Simulation summary

Q: What does r²SCAN give for a Ga atom (bonded to 4 O; to 5 O without the defect; 2.27 Å from the defect) at an O vacancy holding two H (charge +2; as one H on metal and a hydroxyl; the missing O was bonded to 3 Ga; nearest metals Ga at 1.9 Å, Ga at 2.3 Å, Ga at 2.5 Å, Ga at 2.7 Å and Ga at 2.9 Å) in amorphous Ga2O3 (remark: such values missed their lab check; a learned potential made the glass)?
A: The quadrupole interaction constant C_Q of the ⁷¹Ga nucleus is 23.8 MHz and the electric-field-gradient (EFG) asymmetry η is 0.28.

Q: What does r²SCAN give for a Ga atom (bonded to 4 O; to 5 O without the defect; 2.34 Å from the defect) at an O vacancy holding one H (charge +1; as H on metal; the missing O was bonded to 1 In, 1 Ga and 2 Zn; nearest metals Zn at 1.8 Å, Zn at 1.9 Å, In at 2.2 Å, Ga at 2.3 Å and Zn at 3.4 Å) in amorphous InGaZnO_x (In/Ga/Zn molar ratio 2/1/3) (remark: such values missed their lab check; a learned potential made the glass)?
A: The quadrupole interaction constant C_Q of the ⁷¹Ga nucleus is -18.7 MHz and the electric-field-gradient (EFG) asymmetry η is 0.55.

Task: estimate the HSE06 on r2SCAN geometries result for a Ga atom (bonded to 4 O; 3.33 Å from the defect) at interstitial H (charge -1; as a hydroxyl; nearest metals Ga at 2.5 Å, Zn at 2.5 Å, Ga at 2.5 Å, Ga at 2.7 Å and Ga at 2.8 Å) in amorphous GaZnO_x (Ga/Zn = 2/1) (remark: such values missed their lab check; a learned potential made the glass; metals trap two of the electrons).
Answer: quadrupole interaction constant C_Q of the ⁷¹Ga nucleus -7.8 MHz

Task: estimate the HSE06 on r2SCAN geometries result for a Ga atom (bonded to 5 O; 3.49 Å from the defect) at interstitial H (charge -1; as H on metal; nearest metals Zn at 1.7 Å, Ga at 1.7 Å, Zn at 2.8 Å, Ga at 3.1 Å and Ga at 3.1 Å) in amorphous GaZnO_x (Ga/Zn = 5/1) (remark: such values missed their lab check; a learned potential made the glass; usually not the lowest form at this charge).
Answer: quadrupole interaction constant C_Q of the ⁷¹Ga nucleus -15.0 MHz